With GGA-PBEsol, we obtain for Sr3Ti3In2C2 (space group P-4m2) (using the Sr3Hf3In2C2 cell parameters) a N(E) within ~0.2 eV of EF of 0.678 states/eV per atom.
With revPBE, we obtain for HgSiBi2 (space group P3m1) (at a pressure of 3 GPa) a N(E) within ~0.2 eV of EF of 0.497 states/eV per atom.
Calculations on Ti4ZrN5 (space group Immm) with GGA-PBE yield a N(E) within ~0.2 eV of EF of 0.418 states/eV per atom.
With LAK, we obtain for TiAl (space group P4/nmm) a N(E) within ~0.2 eV of EF of 0.924 states/eV per atom and an average Fermi velocity of 2.977 10⁵ m/s.
With r2SCAN+D3(BJ), we obtain for CuGaO2 (space group I4mm) (at 4 GPa) (remark: doubtful: the average over energy may be far from the value at the Fermi level itself, and can even change the other way) a N(E) within ~0.2 eV of EF of 0.424 states/eV per atom.
With SCAN, we obtain for WTaS2Se2 (space group P3m1) (using the WReS2Se2 cell parameters) a N(E) within ~0.2 eV of EF of 0.437 states/eV per atom.
Calculations on HfTa3C4 (space group Pm-3m) (at a pressure of 2.5 GPa) with r²SCAN (remark: doubtful) yield a N(E) within ~0.2 eV of EF of 0.266 states/eV per atom.
With optB88-vdW, we obtain for Li2H2PCl (space group Pm) (remark: doubtful) a N(E) within ~0.2 eV of EF of 0.056 states/eV per atom.
Calculations on FePtNi (space group I4mm) (using the FeCoNi cell parameters) with GGA-PBEsol yield a N(E) within ~0.2 eV of EF of 0.717 states/eV per atom, an average Fermi velocity of 2.969 10⁵ m/s, a degree of spin polarisation around EF of -25.66 % and a largest on-site spin moment of 2.745 μ_B.
Calculations on InW3 (space group Fm-3m) with revPBE yield a N(E) within ~0.2 eV of EF of 0.760 states/eV per atom and an average Fermi velocity of 4.032 10⁵ m/s.
Calculations on Co3PdMn2 (space group P3m1) with GGA-PBEsol yield a N(E) within ~0.2 eV of EF of 1.280 states/eV per atom, a degree of spin polarisation around EF of -34.58 % and a largest on-site spin moment of 1.720 μ_B.
With GGA-PBE, we obtain for MoReSe4 (space group P-6m2) a N(E) within ~0.2 eV of EF of 0.608 states/eV per atom, a degree of spin polarisation around EF of 3.07 % and a largest on-site spin moment of 0.103 μ_B.
With r²SCAN, we obtain for Mg2PdZn (space group P4/mmm) a N(E) within ~0.2 eV of EF of 0.282 states/eV per atom.
With DFT-LDA, we obtain for ReSTe (space group P-6m2) a N(E) within ~0.2 eV of EF of 0.885 states/eV per atom and a largest on-site spin moment of 0.000 μ_B.
Calculations on PtTe2 (space group P-3m1) with rev-vdW-DF2 yield a N(E) within ~0.2 eV of EF of 0.430 states/eV per atom.
Calculations on SbNbTe4 (space group P-6m2) (+1.2% uniaxial strain along [1-100]) with PBE+D3(BJ) yield a N(E) within ~0.2 eV of EF of 0.881 states/eV per atom, an E_strain of 0.292 meV per atom and an axial stress under uniaxial loading (tensile positive) of 0.407 GPa.